First-principles data

| compound | case | method | remark | result |
|---|---|---|---|---|
| CH3C(C)CO adsorbate on Ru(0001) | - | RPBE//rev-vdW-DF2 | the same calculation in rev-vdW-DF2 missed its lab check | E_form (ref. CH4(g), H2O(g), H2(g)) 5.07 eV |
| interstitial O in amorphous In-Zn oxide (In:Zn = 1:3) | at a site where it rests at charge 0 as a peroxide ion, with O bonded to Zn at 2.07 Å, In at 2.28 Å, In at 2.41 Å, and O bonded to Zn at 2.05 Å, Zn at 2.10 Å, In at 2.22 Å, Fermi level at the conduction band minimum, against ½O2 | hybrid DFT (HSE06) | a learned potential made the glass; not checked against measurements, and a related check on crystals missed; a single hole may be bound too weakly; one site in one model | charged-state formation energy (q = -1) 0.23 eV |